First-principles data

DFT-r2SCAN gives CuAl2-type FeSn2 a density of 8.42 g/cm³, a decomposition energy (negative if stable) of 127 meV/atom, a crystal binding energy relative to isolated atoms of 3.57 eV/atom and a density of states at the Fermi level of 0.19 per eV per atom.

r²SCAN+rVV10 predicts that a (10-11)-oriented rhombohedral Sc2S surface (R-3m, no. 166) has a surface energy of 1.26 J m-2.